formula  case  method  remark  result
a-In–Ga–Zn–O with cation ratio In:Ga:Zn = 4:2:3  In atom (bonded to 5 O and 1 H; to 5 O without the defect; 2.16 Å from the defect) at an O vacancy holding one H (charge +1; as H on metal; the missing O was bonded to 1 In, 1 Ga and 1 Zn; nearest metals Ga at 2.0 Å, Zn at 2.0 Å, In at 2.2 Å, In at 3.2 Å and In at 3.3 Å)  HSE06 on r²SCAN geometries  such values missed their lab check, which had only other elements; a learned potential made the glass; includes a lasting rearrangement of the glass  ¹¹⁵In quadrupole coupling C_Q (eQV_zz/h) -224 MHz
Co(CH3CH(CH3)NCHCHNC(CH3)CH3)(iPr-dad) adsorbed on Al/Co-terminated CoAl(110)  iPr-dad: 1,4-diisopropyl-1,4-diazabutadiene  optB88-vdW//rev-vdW-DF2  the same calculation in rev-vdW-DF2 missed its lab check; the program warned about an electronic state  ΔE<sub>form</sub> (ref. Co(s), CH<sub>4</sub>(g), NH<sub>3</sub>(g), H<sub>2</sub>(g)) 12.27 eV